Simulation summary

| formula | case | functional | ZPE(TS) − ZPE(adsorbed state) [eV] | zero-point vibrational energy (ZPVE) correction to the TS energy, relative to the separated reactants [eV] | ZPE shift of the initial-state adsorption energy (before reaction) [eV] |
|---|---|---|---|---|---|
| otherwise H-saturated Si(001)(2×1) containing rebonded SB steps | reaction Ge2H6(g) → GeH3* + GeH3* (dissociative adsorption) at two neighbouring rebonded atoms at a step's foot (bare Si and bare Si), 4.73 nm² simulation cell | r2SCAN+rVV10 | -0.04 | -0.05 | -0.01 |